When a neutral missing silicon atom (next to 3 Ge, 2 Si and 5 W) in W3GeSi5 [No. 42] (27-site supercell, all Δμ = 0 relative to the elemental phases) is calculated with PET-MAD-S 1.6 (machine-learned potential), the formation enthalpy is 1.31 eV.
When a neutral niobium-on-indium antisite defect in InNbScC [No. 186] (32-site supercell, all Δμ = 0 relative to the elemental phases) is calculated with r²SCAN, the formation enthalpy is 2.05 eV.
When a neutral missing nitrogen atom (next to 4 B) in AlGaB2N4 [No. 156] (32-site supercell, all Δμ = 0 relative to the elemental phases) is calculated with MACE-MPA-0 (machine-learned potential), the formation enthalpy is 3.61 eV.
When a neutral missing selenium atom (site 3 of 3) in MoWSe3Te [No. 156] (24-site supercell, all Δμ = 0 relative to the elemental phases) is calculated with PBE+D3(BJ), the formation enthalpy is 3.25 eV.
When a neutral missing oxygen atom (site 1 of 4) in YLaH2O4 [No. 6] (32-site supercell, all Δμ = 0 relative to the elemental phases) is calculated with PBEsol, the formation enthalpy is 6.73 eV.
We ran r²SCAN on the neutral tellurium self-interstitial in NiAs-type MgTe (in the magnesium-rich limit, using a cell of 48 atoms) and found that its formation enthalpy is 4.42 eV.
We ran PET-MAD-S 1.6 (machine-learned potential) on the neutral nitrogen self-interstitial in Mo3WN4 [No. 187] (32-site supercell, all Δμ = 0 relative to the elemental phases) and found that its formation enthalpy is 2.04 eV.
We ran PBE on a neutral silicon-on-tin antisite defect in SnMg2SiN4 [No. 82] (40-site supercell, all Δμ = 0 relative to the elemental phases) and found that its formation enthalpy is -2.80 eV.
When a neutral missing cadmium atom (site 1 of 2) in ZnCd3Te2Se2 [No. 35] (32-site supercell, all Δμ = 0 relative to the elemental phases) is calculated with RPBE+D3 (remark: doubtful: it includes the strain energy of another functional's geometry), the formation enthalpy is 2.69 eV.
When the neutral gallium self-interstitial in GaP (in the gallium-rich limit, using a cell of 32 atoms) is calculated with SevenNet-l3i5 (machine-learned potential), the formation enthalpy is 2.42 eV.
When a neutral missing sulfur atom (site 3 of 4) in Sn4S5Se2Te [No. 8] (24-site supercell, all Δμ = 0 relative to the elemental phases) is calculated with r2SCAN+D3(BJ)-ATM (remark: doubtful: it includes the strain energy of another functional's geometry), the formation enthalpy is 1.60 eV.
We ran LDA on a neutral sulfur-on-lead antisite defect in galena (PbS) [No. 225] (in the lead-rich limit, using a cell of 32 atoms) (remark: doubtful: it includes the strain energy of another functional's geometry) and found that its formation enthalpy is 4.24 eV.
We ran r²SCAN on a neutral missing arsenic atom (site 2 of 5) in In7P2As5 [No. 160] (42-site supercell, all Δμ = 0 relative to the elemental phases) and found that its formation enthalpy is 2.94 eV.
When a neutral missing nitrogen atom (next to 2 Al and 4 Sc) in AlScN2 [No. 123] (32-site supercell, all Δμ = 0 relative to the elemental phases) is calculated with r²SCAN, the formation enthalpy is 4.17 eV.
We ran WC on a neutral missing tin atom (6-fold site) in spinel Sn3N4 (in the tin-rich limit, using a cell of 28 atoms) (remark: doubtful: it includes the strain energy of another functional's geometry) and found that its formation enthalpy is 7.59 eV.
When neutral copper at an interstitial site in cubic InN (in the nitrogen-rich limit, using a cell of 32 atoms) is calculated with r²SCAN (remark: doubtful), the formation enthalpy is 2.56 eV.
We ran PBE+D3(BJ) on the neutral aluminum self-interstitial in AlSb (in the antimony-rich limit, using a cell of 54 atoms) and found that its formation enthalpy is 2.44 eV.
When a neutral missing arsenic atom (site 4 of 5) in GaIn4As5 [No. 8] (30-site supercell, all Δμ = 0 relative to the elemental phases) is calculated with PET-MAD-S 1.6 (machine-learned potential), the formation enthalpy is 2.61 eV.
When a neutral arsenic-on-aluminum antisite defect (site 1 of 2) in Al2GaIn2As5 [No. 8] (30-site supercell, all Δμ = 0 relative to the elemental phases) is calculated with PBEsol, the formation enthalpy is 2.02 eV.
When a neutral missing tin atom in SnSiC2 [No. 115] (32-site supercell, all Δμ = 0 relative to the elemental phases) is calculated with LDA (remark: doubtful: it includes the strain energy of another functional's geometry), the formation enthalpy is 5.56 eV.
When a neutral missing tungsten atom (site 1 of 2) in MoW3Si8 [No. 10] (24-site supercell, all Δμ = 0 relative to the elemental phases) is calculated with PBEsol, the formation enthalpy is 3.35 eV.
We ran SCAN on a neutral missing indium atom (next to 3 As and 1 Sb) in GaIn2AsSb2 [No. 31] (24-site supercell, all Δμ = 0 relative to the elemental phases) (remark: doubtful: it includes the strain energy of another functional's geometry) and found that its formation enthalpy is 3.04 eV.
We ran PBE+D3(BJ) on a neutral missing sulfur atom (site 3 of 7) in Sn3HfS7Se [No. 156] (36-site supercell, all Δμ = 0 relative to the elemental phases) and found that its formation enthalpy is 1.69 eV.
When a neutral selenium-on-molybdenum antisite defect (next to 6 S) in Mo3WS4Se4 [No. 156] (36-site supercell, all Δμ = 0 relative to the elemental phases) is calculated with PET-MAD-S 1.6+D3(BJ) (machine-learned potential), the formation enthalpy is 5.83 eV.
When a neutral germanium-on-tin antisite defect in Pb2SnGe3 [No. 119] (30-site supercell, all Δμ = 0 relative to the elemental phases) is calculated with PBEsol, the formation enthalpy is 0.17 eV.
When a neutral missing selenium atom in 2H-WSe2 (in the tungsten-rich limit, using a cell of 24 atoms) is calculated with PBE+D3(BJ), the formation enthalpy is 2.38 eV.
When a neutral missing gallium atom in Ga2NAs [No. 115] (32-site supercell, all Δμ = 0 relative to the elemental phases) is calculated with PBEsol, the formation enthalpy is 1.36 eV.
We ran PET-OMat-S (machine-learned potential) on a neutral W vacancy in a sheet of TaWS4 (36-atom cell, from the pure elements) and found that its formation enthalpy is 5.36 eV.
When a neutral missing niobium atom (site 1 of 2) in Nb2TaK3O9 [No. 99] (30-site supercell, all Δμ = 0 relative to the elemental phases) is calculated with MACE-MPA-0+D3(BJ) (machine-learned potential), the formation enthalpy is 15.80 eV.
When a neutral H interstitial in Mg2CdZn2O5 [Cm] (30-atom cell, from the pure elements) is calculated with PET-MAD-S 1.6 (machine-learned potential), the formation enthalpy is 0.17 eV.
When a neutral F interstitial in theta-Al2O3 [C2/m] (30-atom cell, Al-rich) is calculated with SevenNet-0 (machine-learned potential), the formation enthalpy is 0.43 eV.
We ran LDA on a neutral Ge interstitial in MgGeNSb [P3m1] (36-atom cell, from the pure elements) (remark: doubtful: it includes the strain energy of another functional's geometry) and found that its formation enthalpy is 0.58 eV.